At the r2SCAN level, a Cu–Lu defect pair (Cu_i–Lu_Hf) in monoclinic HfO2 (space group P21/c) (in its lowest form at each charge) (remark: not checked against measurements) shows a transition level ε(2+/+) measured from the VBM of 0.54 eV, a dε(+2/+1)/dP, referenced to the VBM of -1 meV/GPa and a d(EC − ET)/dp, +2/+1 level of 7 meV/GPa.